monoclinic Zr5N5O2 (space group C2/m, monoclinic), neutral Zr vacancy (VZr) (next to 4 N and 2 O), vs. pure elements, 36 atoms/cell by AM05 (remark: doubtful: it includes the strain energy of another functional's geometry) => formation energy 7.23 eV
Mg4In3Ga (space group P4/mmm), (110) surface, 9.1 Å film by r2SCAN meta-GGA => density of states within about 0.2 eV of the Fermi level 0.416 states/eV per atom
LiRaFeF6 (space group P312) by r2SCAN+rVV10 (remark: doubtful) => hole mass (harmonic mean over directions) 5.388 m_e
orthorhombic Sr3GeO (space group Imma, orthorhombic), neutral native Ge interstitial (Ge(i)), vs. pure elements, 30 atoms/cell by PBEsol+D3(BJ) (remark: doubtful: it includes the strain energy of another functional's geometry) => formation energy 0.88 eV
rhombohedral Zr2Ti2Cr3N7 (space group R3m, rhombohedral), substitutional C on the N site (CN) (site 1 of 7), 14.3% C doping by r2SCAN meta-GGA => density of states within about 0.4 eV of the Fermi level 0.303 states/eV per atom, spin polarisation near the Fermi level -1.39 %, net spin moment of the cell 7.483 μB, largest spin moment on one atom 2.557 μB
orthorhombic Pd8GaGe2 (space group Immm, orthorhombic) by DFT (PBEsol) => formation energy -0.50 eV per atom
MgCd2STe2 (space group Cm), (010) surface, 8.8 Å film by HSE06 hybrid DFT => computed band gap 2.75 eV
monoclinic Ga4Al2N5P (space group Cm, monoclinic), neutral N vacancy (VN) (site 4 of 5), vs. pure elements, 36 atoms/cell by r2SCAN+D4 => formation energy 4.53 eV
monoclinic TaMo3Ge4Si4 (space group Pm, monoclinic) by HSE06 hybrid DFT => density of states within about 0.4 eV of the Fermi level 0.158 states/eV per atom
triclinic RbSbS2 (space group P-1, triclinic), substitutional P on the S site (PS) (site 3 of 4), site fraction 1/16 by PBEsol+D3(BJ) => net spin moment of the cell 1 μB, largest spin moment on one atom 0.213 μB
monoclinic SrCuMnSe3 (space group P21/m, monoclinic), neutral Se vacancy (VSe) (next to 3 Mn), 24-atom simulation cell by HSEsol => net spin moment of the cell 18 μB, largest spin moment on one atom 4.434 μB
P2WO8 (space group C2/m), As substituting for P (site 1 of 2), 12.5% As by DFT-LDA => computed widest gap near the Fermi level 2.125 eV, computed gap between filled and empty levels 2.125 eV
orthorhombic Cs2AgAuBr5Cl (space group Fmm2, orthorhombic) by optB88-vdW => volume 31.4 Å³ per atom
monoclinic Ga2Al3P5 (space group C2, monoclinic), (100) slab, 17.3 Å thin film by DFT (PBEsol) => electron affinity 4.63 eV
trigonal Li2BaCaP2 (space group P-3m1, trigonal) by DFT (PBEsol) => formation energy -1.01 eV per atom
TiNbWAl9 (space group Cm) by r2SCAN meta-GGA => density of states within about 0.4 eV of the Fermi level 0.216 states/eV per atom
rhombohedral Sc4Rh2CuZn (space group R-3m, rhombohedral), (10-10) slab, 3.9 Å thin film by DFT (PBEsol) => density of states within about 0.2 eV of the Fermi level 0.903 states/eV per atom
La2AgCu3Al4 (space group P-4m2) by DFT-LDA => density of states within about 0.4 eV of the Fermi level 0.671 states/eV per atom
tetragonal Pt4AgZn5 (space group P4/mmm, tetragonal), neutral Ag vacancy (VAg), vs. pure elements, 40 atoms/cell by DFT (PBEsol) => formation energy 0.68 eV
cubic Au (space group Im-3m, cubic), Co on a lattice site (CoAu), 3.12% Co doping by r2SCAN meta-GGA => lattice constant a 3.270 Å, mean distance from the doped site to its 8 nearest neighbours 2.752 Å, change in volume per atom -0.837 %
rhombohedral CaCr2HfO6 (space group R3, rhombohedral), neutral O vacancy (VO) (4-fold site), 40-atom simulation cell by r2SCAN+rVV10 => net spin moment of the cell 0.000 μB, largest spin moment on one atom 2.818 μB
cubic ZrCu2In (space group Fm-3m, cubic), (110) slab, 6.7 Å thin film by r2SCAN meta-GGA => surface energy 1.59 J/m²
CaSeO3 (space group P21/c), P substituting for O (site 2 of 3), 1 in 24 by DFT (PBEsol) => computed widest gap near the Fermi level 2.072 eV, computed gap between filled and empty levels 0.755 eV
tetragonal Nb2Co (space group I4/mcm, tetragonal), (101) slab, 9.6 Å thin film by HSE06 hybrid DFT => computed band gap 0.00 eV